1. Cs2F6NaRh (Fm-3m), (001) in-plane biaxial strain of +4.5%, no out-of-plane cell relaxation: DFT (r2SCAN) E(ε) − E(0) 16.95 meV/atom, mean in-plane stress (negative in compression) 3.124 GPa